First-principles data

Task: estimate the DFT-PBEsol result for As4Ga2MgSn (I-42m, No. 121).
Answer: B_0 59 GPa

Q: What does DFT-PBEsol give for CaK2O4Sn (P2/m, No. 10)?
A: The B_0 is 84 GPa.

Q: What does SG4 give for Pd7Y (Fm-3m, No. 225)?
A: The B_0 is 171 GPa.

Q: What does DFT-PBEsol give for half-Heusler BiPdSc?
A: The B_0 is 98 GPa.

Task: estimate the PET-OMat-S (machine-learned potential) result for Mg3Y3AuSi2 (P-62m).
Answer: B_0 74 GPa

Task: estimate the DFT-HSE06 result for PtPbBiO6 (P312).
Answer: B_0 111 GPa

Q: What does DFT-PBEsol give for Sc2AlP (Cmcm)?
A: The B_0 is 85 GPa.

Q: What does DFT (LDA) give for LiCu2VSe2S2 (P2)?
A: The B_0 is 30 GPa.

Task: estimate the PET-OMat-S (machine-learned potential) result for CdMg2O4Zn (P3m1, No. 156).
Answer: B_0 109 GPa

Task: estimate the DFT-PBEsol result for GaO3Pb (P-31m, No. 162).
Answer: B_0 73 GPa

Q: What does DFT-PBEsol give for Ga4S4SeTe (Imm2, No. 44)?
A: The B_0 is 28 GPa.

Q: What does DFT-PBEsol give for AlMgPt2 (I4/mmm, No. 139)?
A: The B_0 is 173 GPa.

Q: What does PET-OMAD-S (machine-learned potential) give for N2TiW (Pmm2, No. 25)?
A: The B_0 is 313 GPa.

Task: estimate the SevenNet-l3i5 (machine-learned potential) result for BeS3SeZn3 (R3m, No. 160).
Answer: B_0 71 GPa

Task: estimate the DFT-PBEsol result for CrIn2N3Y6 (C2/m, No. 12).
Answer: B_0 82 GPa

Task: estimate the DFT-r2SCAN result for rhodium monoboride (RhB) (P-6m2, No. 187).
Answer: B_0 283 GPa

Task: estimate the DFT-PBEsol result for Ag3Al2Au3 (P-62m, No. 189).
Answer: B_0 134 GPa

Task: estimate the PET-OMat-S (machine-learned potential) result for AuTiZr (I4mm, No. 107).
Answer: B_0 123 GPa

Q: What does DFT-r2SCAN give for MgMoN2 (P63/mmc, No. 194) (at 6 gigapascals)?
A: The B_0 is 292 GPa.

Task: estimate the PET-OMAD-S+D3(BJ) (machine-learned potential) result for Cd3ZnTe4 (Pm).
Answer: B_0 47 GPa

Task: estimate the GFN1-xTB (tight binding) result for CaPb3Te4 (Cmmm, No. 65).
Answer: B_0 86 GPa

Task: estimate the DFT-HSE06 result for Ag2AuIn (I4/mmm, No. 139).
Answer: B_0 95 GPa

Q: What does r2SCAN+D3(BJ) give for STeV (P3m1, No. 156)?
A: The B_0 is 30 GPa.

Q: What does DFT-PBEsol give for C3Si2Ti (P3m1, No. 156)?
A: The B_0 is 200 GPa.

Task: estimate the DFT-PBEsol result for BaZnPH (P3m1).
Answer: B_0 58 GPa

Task: estimate the DFT-PBEsol result for C2SbTi4Zn (P-6m2, No. 187).
Answer: B_0 138 GPa

Task: estimate the PET-OMat-S (machine-learned potential) result for TaRh2Ru (P4/mmm).
Answer: B_0 256 GPa

Task: estimate the MACE-MPA-0 (machine-learned potential) result for AuCo2Si2 (P4/mbm, No. 127).
Answer: B_0 196 GPa

Task: estimate the rev-vdW-DF2 result for P2Te2SeS (P-1).
Answer: B_0 17 GPa

Q: What does DFT-r2SCAN give for ordered Ge0.75Si0.25O2 (Cmmm, No. 65)?
A: The B_0 is 266 GPa.

Q: What does EAM (force field) give for Al2Co7 (P-3m1, No. 164)?
A: The B_0 is 179 GPa.

Task: estimate the DFT-PBEsol result for Ce2H4Te (R-3m, No. 166).
Answer: B_0 71 GPa